When CdZn3Se4 [P-43m] is calculated with r2SCAN+rVV10, the bulk modulus is 64 GPa.

When CaLa2Te4 [R-3m] is calculated with r2SCAN+rVV10, the bulk modulus is 26 GPa.